ZrNbSn4S6Se6 in P3m1 / rSCAN (remark: doubtful: it includes the strain energy of another functional's geometry) / enthalpy of mixing ΔH_mix from the P3m1 end members NbSn2S3Se3 and ZrSn2S3Se3: 3.493 meV/atom